We ran HSE06 ΔSCF on r2SCAN geometries on Al on Zn's site next to Mg on Zn's site in InGaZnO4 [P2/m] (Ga and Zn ordered in rows, charge +1, atom: O with 1 Al at 1.79 Å, 1 Ga at 1.92 Å and 1 Mg at 2.00 Å, 1.8 Å from the defect) (remark: such values missed their lab check) and found that its O 1s BE shift referenced to the same crystallographic site in the pristine host is 0.61 eV and its O 1s BE shift referenced to the mean over O sites in the pristine host is 0.67 eV.
When a chlorine atom occupying a carbon lattice site neighboring the hydrogen interstitial in 4H-silicon carbide (4H polytype, charge -1, spin 1/2, on the hexagonal site of C, about C1 symmetry, nucleus: Si with 4 C at 1.89 to 1.91 Å and 1 Si at 2.64 Å, 2.64 Å from the atom with the most spin) is calculated with HSE06 hybrid DFT (remark: rough, as it's sensitive to the k-mesh; the isotropic part lacks core polarization), the Fermi-contact hyperfine coupling a for silicon-29 is -2.11 MHz and the anisotropic ²⁹Si hyperfine constant b (A∥ = a + 2b) is -1.64 MHz.
When oxygen impurity at the CSL Σ5 (210)[001] symmetric tilt boundary in fcc rhodium (one impurity atom per 0.81 nm²) is calculated with r2SCAN meta-GGA (remark: not checked against measurements; the host has moments that may be an artifact), the segregation energy of the interstitial solute to the free surface, referenced to an interstitial site in bulk Rh, most favourable site on either fracture surface (negative favours segregation) is -3.40 eV.
We ran r2SCAN on r2SCAN+rVV10 geometries on a C atom (in C10H14IrO4; bonded to H and 2 C; one of 2 alike) of the adsorbed product of the step Si-H* + Ir(acac)3 → Si-Ir(acac)2* + Hacac on hydrogen-passivated Si(100)-2×1 surface with a single H on every dimer atom (θ = 0.85 nm⁻²) (remark: the product may have lower forms) and found that its ground-state partial charge on C from Bader analysis is 0.04 e, its net Bader charge of the core-ionized carbon atom, core-hole charge included is -1.27 e, its adsorbate Bader electron gain in the core-hole state (overstates charge transfer) is 0.19 and its max–min spread in initial-state C 1s chemical shifts among like atoms is 0.10 eV.